First-principles data

c-Si, substitutional As complexed with a N interstitial defect (As_Si–N_i), net spin 0 μB at charge +2 and 1 μB at charge +1; HISS (remark: one charge is never the lowest (negative U); the pair isn't bound at some charges; other motions may carry the capture; such barriers missed their lab check, and real ones can be far lower); electron capture barrier from Marcus theory (initial charge state +2): 1.52 eV
individual Os atom on the (100) surface of Cu; r²SCAN+rVV10; energy change on swapping places with a surface atom: -1.152 eV
GaEt3 adsorbed on amorphous HfO2 with 6.7 F per nm², coverage 0.84 per nm², intact; rev-vdW-DF2//r²SCAN+rVV10 (remark: not checked against measurements; one small patch, and a learned potential made the glass; the surface is metastable, as it has a lower form); energy of adsorption, negative when adsorption is favorable: -1.11 eV
the aqueous cleavage of the Si-N bond of SiF3-NHSi(OH)3 (a cluster model of silicon nitride) by water (helped by H3PO4), 3 further explicit waters, etchant at 1 mol/L, associative path; ωB97M-V/SMD//B3LYP-D4 (remark: this method missed its lab check; in ωB97M-V/SMD it lies below a neighboring minimum, so is no barrier from that side); ΔG(TS4) vs. separated reactants (H transfer, 25 °C): -28.2 kJ mol⁻¹; G(TS5) − G(separated reactants) at 25 °C for the step with 2 H transfers: 22.0 kJ mol⁻¹
rock salt ZnO with Al on 4.17% of the cation sites and compensating vacancies on 2.08% of the cation sites, stress-free, one quasi-random Zn45Al2O48 cell; r²SCAN+rVV10; Zn effective coordination number: 5.9; mean bond length around Zn: 2.121 Å; Al effective coordination number: 5.9; mean bond length around Al: 1.941 Å; O effective coordination number: 5.7; mean bond length around O: 2.110 Å
reaction Al(CH3)3* → Al(CH3)2* + CH3* on Al/Ni-terminated NiAl(110) precovered with 2.4 dmap per nm², 1.64 nm² cell, dmap: 1-dimethylamino-2-propoxide; harmonic transition-state theory on RPBE//rev-vdW-DF2 (remark: the layer has a lower arrangement that the search missed; the saddle has no imaginary mode on a rigid slab; any barrier to entering the layer is left out); log10 of the reactive sticking probability at 300 °C, assuming no blocking by the layer: -18.5
homogeneous gas reaction Zn(C2H5)2 + CH3 → Zn(C2H4)(C2H5) + CH4 (abstraction route); PBE0-D3(BJ)//ωB97X-D3(BJ) (remark: the same calculation in ωB97M-V missed its lab check on activation energies); ΔH‡(298 K) relative to separated reactants on the doublet surface: 25.6 kJ mol⁻¹
4H-SiC (P6_3mc, hexagonal), substitutional Be impurity at the Si site complexed with a substitutional Be impurity at the Si site (Be_Si–Be_Si), 4H polytype, charge -1, spin 1/2, on the hexagonal site of Si and the hexagonal site of Si, about C1 symmetry, nucleus: Si with 4 C at 1.87 to 1.89 Å, 1.87 Å from the atom with the most spin; HSE (remark: the isotropic part lacks core polarization); isotropic HFCC of ²⁹Si: 23.4 MHz; b(²⁹Si) (A∥ = a + 2b): 0.63 MHz